DFT results

aminated monoclinic HfO2(001), with 3.8 bridging NH2 and 3.8 bridging OH per nm², reaction O-H* + Ru(tmm)(CO)3 → O-Ru(CO)3(tmm·H)* (Ru(tmm)(CO)3 = tricarbonyl(trimethylenemethane)ruthenium), 1.06 nm² cell, gas at 10 Pa; transition-state theory on rev-vdW-DF2//r²SCAN+rVV10 (remark: this method missed its lab check on sticking probabilities; a lower path may exist; a lower, reacted state exists; crowded by its periodic images; the slab has a lower form; with estimated vibrations); log10 of the rate constant from the adsorbed state in s⁻¹ at 250 °C: -10.0
bare W(110), reaction W(CO)6 → W(CO)5* + CO* at a full inhibitor layer of aniline (bound by aniline → C6H6N* + ½ H2; 2.7 per nm²), less one molecule per cell,, 1.48 nm² cell, gas at 10 Pa; transition-state theory on rev-vdW-DF2//r²SCAN+rVV10 (remark: not checked against measurements; from a constrained structure, not a true saddle; the top may be a constrained point on the way into the layer; with estimated vibrations); log10 of the reactive sticking coefficient at 250 °C: -2.0
Si(100)-(2×1), with one NH2 and one H on each dimer, and every NH2 on the same side of the row, reaction Ru(tmm)(CO)3 → Ru(tmm)(CO)2* + CO (Ru(tmm)(CO)3 = tricarbonyl(trimethylenemethane)ruthenium), 1.18 nm² cell; r²SCAN+rVV10; length of the new Ru-N bond in the product: 2.24 Å
pristine TiN(100), reaction [C2H6N]* + WCl5 → Cl* + [C2H6N]WCl4* at a full inhibitor layer of bis(dimethylamino)dimethylsilane (bound by SiMe2(NMe2)2 → SiC4H12N* + C2H6N*; 1.1 per nm²), 1.78 nm² supercell, gas pressure 10 Pa; transition-state theory on optB88-vdW//r²SCAN+rVV10 (remark: not checked against measurements; from a constrained structure, not a true saddle; in the adsorbed product the ligand only bridges to the surface; its electronic state is in doubt; no saddle was found; other bonds change too; with estimated vibrations); log10(r_net / s⁻¹) per site at 250 °C, competing reactions neglected: 4.1; log10(r_net / s⁻¹) per site at 400 °C, competing reactions neglected: 4.0; log10(r_net / s⁻¹) per site at 550 °C, competing reactions neglected: 4.0